Sn$_{7}$C (space group Amm2) / r²SCAN / mass density: 5.841 g/cc / mean nearest-neighbour (NN) spacing: 2.534 Å / lattice parameter a: 4.384 Å / b-axis lattice constant: 8.804 Å / c-axis lattice parameter: 12.42 Å / d$_{avg}$ (Sn site to first-shell neighbours): 2.734 Å
Ca2AlCoO5 (space group P1) / r²SCAN (remark: not the ground state) / mass density: 3.929 g/cc / mean nearest-neighbour (NN) spacing: 1.922 Å / lattice parameter a: 5.207 Å / b-axis lattice constant: 5.393 Å / c-axis lattice parameter: 8.274 Å / average distance d$_{avg}$ from Al to the 4 nearest atoms: 1.828 Å